Computed values

cesium rubidium lead bromide (CsRb₂PbBr₅) (Immm) was studied in r2SCAN+rVV10, where its distance to the next valence band equals 1.04 eV.
Within r2SCAN+rVV10, rubidium lanthanum indium bromide (RbLaIn₂Br₆) (R3) is found to have a distance to the next valence band of 0.28 eV.
Within r2SCAN+rVV10, C₃H₅BrN₂O (P2₁/c) is found to have a distance to the next valence band of 0.00 eV.
Within r2SCAN+rVV10, BiAsO₃ (P2₁/m) is found to have a distance to the next valence band of 0.33 eV.
ScNaP₂O₇ (P2₁/c) was studied in DFT (r2SCAN), where its distance to the next valence band equals 0.00 eV.
Within r2SCAN+rVV10, barium calcium magnesium selenide (BaCa₂MgSe₄) (Cmcm) is found to have a distance to the next valence band of 0.02 eV.
SrAl2O4 (Ama2) was studied in DFT (r2SCAN), where its distance to the next valence band equals 0.14 eV.
Within DFT (r2SCAN), KMg2AlF8 (C2/m) is found to have a distance to the next valence band of 0.00 eV.
ZnLiAsS₄ (I4̄) was studied in DFT (r2SCAN), where its distance to the next valence band equals 0.40 eV.
Within DFT (r2SCAN), Mg₂MoO₇Se (P2₁) is found to have a distance to the next valence band of 0.05 eV.
Na₂(HPO₃F)₂·5H₂O (C2/c) was studied in r2SCAN+rVV10, where its distance to the next valence band equals 0.00 eV.
strontium indium selenide (SrIn₄Se₇) (Pmn2₁) was studied in r2SCAN+rVV10, where its distance to the next valence band equals 0.00 eV.
Within r2SCAN+rVV10, K2Na3InCl6 (C2/m) is found to have a distance to the next valence band of 1.77 eV.
Within r2SCAN+rVV10, rubidium aluminum telluride (RbAlTe₂) (I4/mcm) is found to have a distance to the next valence band of 0.00 eV.
Within r2SCAN+rVV10, rubidium magnesium chloride (RbMgCl₃) (P6₃/mmc) is found to have a distance to the next valence band of 0.02 eV.
BiP₃O₉ (C222₁) was studied in DFT (r2SCAN), where its distance to the next valence band equals 0.00 eV.
Within DFT (r2SCAN), strontium platinum hydride (SrPtH₃) (C2/c) is found to have a distance to the next valence band of 0.01 eV.
Within DFT (r2SCAN), lithium beryllium hydride (LiBeH₃) (P1̄) is found to have a distance to the next valence band of 0.12 eV.
C₁₁H₁₀N₂O (Cc) was studied in r2SCAN+rVV10, where its distance to the next valence band equals 0.00 eV.
Within r2SCAN+rVV10, cesium sodium zirconium sulfide (CsNaZrS₃) (Cmcm) is found to have a distance to the next valence band of 0.13 eV.
Within r2SCAN+rVV10, Si₂O₃Cl₂ (R3̄) is found to have a distance to the next valence band of 0.00 eV.
Within DFT (r2SCAN), Tl₃Rb₃GeO₈ (R3̄m) is found to have a distance to the next valence band of 0.02 eV.
MgAg₅SbO₆ (P3̄1c) was studied in DFT (r2SCAN), where its distance to the next valence band equals 0.00 eV.
C₅H₄O₃ (P2₁/c) was studied in r2SCAN+rVV10, where its distance to the next valence band equals 0.00 eV.
Within r2SCAN+rVV10, C₁₂H₉BrCl₂N₂O₄ (P1̄) is found to have a distance to the next valence band of 0.07 eV.
Within r2SCAN+rVV10, thallium erbium yttrium sulfide (Tl₃Er₂YS₆) (C2/m) is found to have a distance to the next valence band of 1.03 eV.
C₈H₁₀Br₂N₆O₂Zn (P1̄) was studied in r2SCAN+rVV10, where its distance to the next valence band equals 0.00 eV.
Within r2SCAN+rVV10, K₄GeP₄S₁₂ (C2/c) is found to have a distance to the next valence band of 0.00 eV.
C₁₀H₂₂MgO₂ (C2/c) was studied in r2SCAN+rVV10, where its distance to the next valence band equals 0.00 eV.
Within r2SCAN+rVV10, lithium gallium iodide (LiGa₄I₅) (I4) is found to have a distance to the next valence band of 0.23 eV.
MgSO₄ (I4̄) was studied in DFT (r2SCAN), where its distance to the next valence band equals 0.00 eV.
TlLiPo (P4/nmm) was studied in r2SCAN+rVV10, where its distance to the next valence band equals 0.24 eV.